DFT results

Within DFT (r2SCAN), triclinic Mg10In2O13 (No. 2) (treated as non-magnetic) is found to have a formation energy per atom of -2.69 eV/atom.

monoclinic LiPr2SbO6 (No. 14) was studied in DFT (r2SCAN), where its K0 equals 107 GPa.

Within DFT (r2SCAN), a (10-12)-oriented surface of Ti2V2AlC3 MAX phase is found to have a work function φ of 3.77 eV.

Within DFT (r2SCAN), trigonal Ba2Sc6C3Te6 (No. 162) is found to have a cell volume per atom of 24.3 Å³/atom.